According to rVV10, VNICl3 (P-1) has a lowest zone-center optical phonon frequency (negative if imaginary) of 46.00 1/cm.